Simulation summary

The (010) surface of Mg2Cd3Se2Te3 (Imm2) (6.7 Å film) was studied in PET-MAD-S 1.6+D3(BJ) (machine-learned potential), where its surface energy equals 0.49 J m-2.

Within AM05, the (100) surface of Ba2O (P4/nmm) (7.6 Å film) (remark: doubtful: it includes the strain energy of another functional's geometry) is found to have a surface energy of 0.40 J m-2.